Computed values

Compound  Case  Method  Remark  Reaction energy (electronic) [eV]  Reaction free energy at 200 °C with each gas at 1 bar [eV]  Reaction free energy at 300 °C with each gas at 1 bar [eV]  Reaction free energy at 400 °C with each gas at 1 bar [eV]
reaction 2/3 Rh(s) + Rh(hfac)(CO)2(g) → 5/3 RhF3(s) + 5 C(s) + 2 CO2(g) + HF(g)  hfac: hexafluoroacetylacetonate  RPBE//rev-vdW-DF2  this method missed its lab check, putting depositions too far uphill  -0.99  -1.88  -2.05  -2.21
the reaction MoO2(acac)2(g) + 2 Si2H6(g) → Mo(s) + 2 CH3C(O)CHCCH2(g) + 4 SiO(g) + 7 H2(g)  acac: acetylacetonate  optB88-vdW//rev-vdW-DF2  this method missed its lab check, putting depositions too far uphill  9.31  1.87  0.49  -0.88